{"compound": "Pt1 Se1", "space_group": "P6_3/mmc, No. 194", "method": "vdW-DF-cx", "remark": "doubtful", "average Fermi velocity [10⁵ m/s]": 5.602}
{"compound": "TaAgCo2", "space_group": "P4/mmm", "method": "r2SCAN", "average Fermi velocity [10⁵ m/s]": 4.296}
{"compound": "L11 NiCu", "space_group": "R-3m, No. 166", "system": "(0001) in-plane biaxial strain of -1.2%", "method": "r2SCAN", "average Fermi velocity [10⁵ m/s]": 4.068}
{"compound": "Au2 Bi1 Sn1", "space_group": "P-6m2, No. 187", "method": "PBEsol", "remark": "doubtful", "average Fermi velocity [10⁵ m/s]": 7.976}